First-principles data

compound & symmetry & case & functional & remark & result & experiment \\
\hline
triclinic I10PtY6 & P-1 & - & HSE06 & - & calculated lowest direct bandgap 1.22 eV & - \\
cubic Cu2LiP & Fm-3m & - & r2SCAN & - & enthalpy of formation -0.23 eV/atom & - \\
O3-NaScO2 & R-3m & - & r2SCAN & - & net magnetic moment μ 0.00 μB per atom & - \\
KScS2 & R-3m & - & r2SCAN & - & density ρ 2.67 g/cm³; decomposition energy (negative if stable) -87 meV atom⁻¹; cohesive energy Ec 4.73 eV/atom & - \\
hexagonal CLiNaO3 & P-6c2 & - & HSE06+D3 & - & enthalpy of formation -1.92 eV/atom & - \\
tetragonal CuGa3P2S2 & P-4m2 & - & r²SCAN+rVV10 & without LO-TO splitting & highest optical phonon frequency at Γ 395 cm^-1 & - \\
A15 GeNb3 & Pm-3n & - & r2SCAN & - & enthalpy of formation -0.33 eV/atom & - \\
orthorhombic N3TaTh & Imma & - & r2SCAN & - & calculated band-gap energy 0.74 eV & - \\
cubic AuNTi3 & Pm-3m & - & PBEsol & - & density ρ 8.62 g/cm³; DOS at EF 1.16 per eV per atom & - \\
LaYO2I2 & P4mm & - & r²SCAN+D4 & - & net magnetic moment μ 0.00 μB per atom & - \\
cubic FeN4 & Fd-3m & - & r2SCAN & - & enthalpy of formation 0.13 eV/atom & - \\
rhombohedral CdHg2Li4Pd & R3m & - & r2SCAN & - & enthalpy of formation -0.35 eV/atom & - \\
monoclinic ClNbO4 & Cc & - & r²SCAN+rVV10 & - & lowest optical phonon frequency 70 cm^-1; highest Γ-point phonon frequency including LO–TO splitting 970 cm^-1; total hyperbolic bandwidth 596 cm^-1; lowest IR-active phonon frequency 70 cm^-1 & - \\
rhombohedral Mg3O6Te & R3 & - & r2SCAN & - & density ρ 4.65 g/cm³; decomposition energy (negative if stable) 10 meV atom⁻¹; cohesive energy Ec 4.77 eV/atom & Mg3O6Te (rhombohedral Mg3O6Te type, R-3): density = 4.47 g/cm³ (X-ray density) \\
CaZr(BO3)2 & R-3 & gap: G0W0 & the Bethe-Salpeter equation (on r²SCAN's bands, from G0W0's gap) & - & calculated first bright exciton energy (based on the G0W0 gap) 6.20 eV & - \\
rhombohedral AgO2Y & R-3m & temperature: 300 & Boltzmann equation in r²SCAN & - & orientationally averaged κ_lat at room temperature from r2SCAN 15.9 W/(m·K); smallest principal value of the lattice thermal conductivity tensor at room temperature from the Boltzmann transport equation with r²SCAN 13.68 W/(m·K); κL anisotropy (max/min) at room temperature from the r²SCAN phonon BTE 1.49; average phonon linewidth-to-frequency ratio at room temperature from the Boltzmann transport equation with r2SCAN 2.2 %; ratio of coherence conductivity κc to total lattice thermal conductivity κL at room temperature (BTE with the r2SCAN functional) 1 % & - \\
TlHgF & P4mm & - & optB86b-vdW & - & net magnetic moment μ 0.00 μB per atom & - \\
monoclinic Au2BiP2 & C2/m & - & r²SCAN+rVV10 & - & net magnetic moment μ 0.00 μB per atom & - \\
orthorhombic HgRbScSe3 & Cmcm & - & r²SCAN+rVV10 & - & average volume per atom 27.5 Å^3/atom & - \\
SrPt2B2 & I4/mmm & - & r2SCAN & - & net magnetic moment μ 0.00 μB per atom & - \\
trigonal Mo2N2Sr & P-3m1 & - & PBEsol & - & average volume per atom 12.9 Å^3/atom & - \\
orthorhombic InNaO4Si & Pnma & - & r²SCAN+rVV10 & - & enthalpy of formation -2.49 eV/atom & - \\
orthorhombic Nb2Ni3S8 & Pbam & - & HSE06 & - & calculated band-gap energy 0.84 eV & - \\
triclinic BiDy3Ge3S12 & P1 & - & r2SCAN & 4f levels left out & calculated lowest direct bandgap 2.07 eV & - \\